Calculated properties

Compound	Symmetry	System	Theory	Remark	Result
gaseous SnF3(NH2)	-	name: amidotrifluorotin	G0W0@ωB97X-D3(BJ)//ωB97X-D3(BJ)	-	EB of occupied level 1 (numbered from the HOMO, degenerate levels grouped) 11.8 eV
Ga replacing Hf near the interface of an amorphous HfO₂ layer on amorphous InGaZn₄O₇	-	d = 6.0 Å from interface 2 into a-HfO₂, local coordination 6 × O	r2SCAN	one site in one model; involves a charge at which the stack's own anions bond to each other; a charge may be bound only by the small cell; the same calculation in HSE06 missed its lab check	Hubbard U of the defect level, U_eff, with q = +1 as the middle charge state 1.90 eV; Hubbard U of the defect level, U_eff, with q = 0 as the middle charge state -0.58 eV
α-cristobalite SiO₂(101) surface with 4.9 single silanol groups/nm²	-	reaction Y-O-H* + InMe3 → Y-O-InMe2* + CH4 (next cycle's ligand exchange; following O-H* + YCp3 → O-Y(C5H5)2* + CpH and then O-Y(C5H5)2* + H2O → O-Y(C5H5)(OH)* + CpH and then O-Y(C5H5)(OH)* + H2O → O-Y(OH)2* + CpH; the grafted Y is bonded to three O and one OH of the surface), A_cell = 1.63 nm²	transition-state theory on rev-vdW-DF2//r²SCAN+rVV10	r2SCAN+rVV10 missed its lab check on barriers; a surface group had already gained or lost an atom, unlike in the equation; the reference surface relaxed to a lower form; the starting fragment isn't quite the equation's	log10 reaction rate (s⁻¹ per free site, from the gas, 1 Torr, 100 °C) -1.1; log10 reaction rate (s⁻¹ per free site, from the gas, 1 Torr, 200 °C) -1.0; log10 reaction rate (s⁻¹ per free site, from the gas, 1 Torr, 300 °C) -0.9; log10 reaction rate (s⁻¹ per free site, from the gas, 1 Torr, 400 °C) -0.8; log10(kf/s⁻¹) at 100 °C starting from the adsorbed pre-reaction complex -1.0; log10(kf/s⁻¹) at 200 °C starting from the adsorbed pre-reaction complex 2.0
interstitial O near the interface of Hf0.5Zr0.5O2/SiO2 on Si(001)	-	0.7 Å into the amorphous SiO2 from interface 2, the first interface of SiO2 with Hf0.5Zr0.5O2, bonded to 1 Hf + 2 Zr at charge 0, bonded to 1 Hf + 2 Si at charge -2	HSE06	one site in one model; one charge is only metastable; the defect moves or rebonds away from this site; its depth differs with its charge; this method missed its lab check; includes rebonding	1D configuration coordinate offset ΔQ, charge states 0/-2 23.4 amu^½ Å
In-Ga-Zn oxide (amorphous, 1:1:2 metal atomic ratio)	-	O atom (neighbours Ga at 1.88 Å (which has 4 O), Zn at 2.06 Å (4 O), In at 2.15 Å (6 O), In at 2.44 Å (6 O)), undefected host, quenched structure no. 5, broadening width 1 eV, energies corrected to reproduce the experimental peak in ZnO	r²SCAN with a full core hole	not checked against measurements; a learned potential made the glass	maximum cross-section σ_max of the 1st of 2 O K-edge absorption peaks 1.27 Mb; oxygen K-edge photoabsorption cross section at peak 2 of 2 0.90 Mb
amorphous HfO2 with 6.7 F per nm²	-	C atom (bonded to 3 H and N; one of 4 alike) of intact adsorbed SiMe2(NMe2)2, coverage 0.84 per nm²	HSE06 ΔSCF on r²SCAN+rVV10 geometries	its lab check passed, but had no case like this; one small patch, and a learned potential made the glass; the surface is metastable, as it has a lower form	EB(C 1s) (adsorbate-free surface E_vac = 0, calibrated to one experimental line) 291.77 eV
an adlayer of hfac on Al/Cu-terminated η2-CuAl(001) (axes b < c < a)	-	1.48 nm² cell, hfac: hexafluoroacetylacetonate	RPBE//rev-vdW-DF2	not checked against measurements; at best metastable in rev-vdW-DF2	integral formation energy per adsorbate at 0.7 nm⁻² coverage, vs. H₂O(g), CH₄(g), HF(g) and H₂(g) 9.66 eV; integral formation energy per adsorbate at 2.0 nm⁻² coverage, vs. H₂O(g), CH₄(g), HF(g) and H₂(g) 10.02 eV
wurtzite GaN	P6₃mc	F–vacancy defect pair (Fᵢ–Va_Ga), overall spin moment 1 μB when the defect charge is -1, 0 μB when it is -2	HSE06	the carrier changes its orbital on the way; such barriers missed their lab check, and real ones can be far lower	electron capture barrier Eb (classical, CCD, initial charge state q = -1) 0.13 eV; Marcus barrier for conduction-band electron capture by the -1 charge state 0.16 eV; Marcus hole-capture barrier, q = -2 0.72 eV
MoC	P-6m2	Ge migration by the interstitial mechanism	PBEsol on r²SCAN geometries	not checked against measurements	activation energy for migration within the (001) plane 1.73 eV; upper bound on the 3D migration barrier 5.04 eV; transition-state solution energy of Ge, highest saddle, vs. elemental bulk Ge 8.46 eV; energy of the true interstitial relative to the lowest-energy configuration, in which it occupies a host site 1.01 eV; direct interstitial hopping barrier (no intermediate substitutional configuration) 3.99 eV
water-induced Ta–O bond scission in aqueous TaO(OH)₂-OTaO(OH)₂ (a molecular model of Ta₂O₅)	-	hydrolysis in pure water, 3 additional explicit water molecules	LC-ωPBE-D3(BJ)/SMD//B3LYP-D4	this method missed its lab check; the metal has fewer neighbors than in many solids, so may react far more easily than its film; the metal may hold too few waters; ωB97M-V's barriers on metals are below measured ones; forms with a further bridge, which can be much lower, were left out	Gibbs free energy barrier at 25 °C (largest rise from the reactants or any preceding minimum) 56.1 kJ/mol; log₁₀(k_TST/s⁻¹) per bond (pure H₂O, 25 °C) 3.0
ZrSi₂	Cmcm	interstitial W diffusion, with b the longest axis and c the shortest	r2SCAN	-	Bader charge of W in the lowest-energy configuration -0.70 e; magnetic moment of W in the lowest-energy state 0 μ_B; relaxation volume in the lowest-energy state 24.9 Å3; closest W-Si contact in the lowest-energy structure 2.35 angstrom; closest W-Zr contact in the lowest-energy structure 2.89 angstrom
cubic BN	-	H–C defect pair (Hᵢ–C_B), charge -2, C1 but nearly Cs symmetry, atom: the defect's H, with 1 C as neighbours	r2SCAN	-	largest principal self-force constant with all other atoms frozen 43.0 eV/Å²; middle eigenvalue of the on-site force-constant matrix with all other atoms held fixed 9.18 eV/Å²; self-force constant along the softest principal axis with the rest of the lattice frozen 6.96 eV/Å²; ΔZPE (H − D, harmonic approximation) 113 meV